Calculated properties

Compound; Case; Theory; Voronoi polyhedral volume of the N solute atom [Å³]
N-doped Σ5 (001) twist grain boundary in fcc Rh; most stable site, one solute atom per 0.72 nm²; r²SCAN; 10.7